DFT results

- a 4-atom Sn cluster on Ag(111), lowest form found, unreacted with the surface: r2SCAN+rVV10 (remark: this method missed its lab check) energy released per atom when isolated adatoms aggregate into the cluster (positive if exothermic) 0.62 eV, adatom detachment energy (one atom, final state an isolated adatom) 0.78 eV, binding energy per atom relative to free atoms (positive = bound) 3.59 eV, binding energy relative to separate adsorbed clusters of 2 and 2 atoms (positive if bound) 0.99 eV
- a 2-atom Au cluster on hydroxylated monoclinic HfO2(-111), with 2.3 terminal OH and 2.3 bridging OH per nm², lowest form found, unreacted with the surface: HSE06+D3(BJ)//r2SCAN+rVV10 (remark: the same calculation in r2SCAN+rVV10 missed its lab check) energy released per atom when isolated adatoms aggregate into the cluster (positive if exothermic) 1.24 eV, adatom detachment energy (one atom, final state an isolated adatom) 2.49 eV, binding energy per atom relative to free atoms (positive = bound) 2.24 eV
- cluster of 5 Mn atoms on Mo(110), lowest form found, unreacted with the surface: r2SCAN+rVV10 (remark: this method missed its lab check) energy released per atom when isolated adatoms aggregate into the cluster (positive if exothermic) 0.27 eV, adatom detachment energy (one atom, final state an isolated adatom) 0.43 eV, binding energy per atom relative to free atoms (positive = bound) 3.58 eV, binding energy relative to separate adsorbed clusters of 3 and 2 atoms (positive if bound) 0.64 eV
- a 3-atom Sn cluster on β-Si3N4(10-10) with 4.5 NH2 and 4.5 NH per nm², lowest form found, unreacted with the surface: PBEsol (remark: the same calculation in r2SCAN+rVV10 missed its lab check; may include a change of the surface itself) energy released per atom when isolated adatoms aggregate into the cluster (positive if exothermic) 1.05 eV, adatom detachment energy (one atom, final state an isolated adatom) 1.40 eV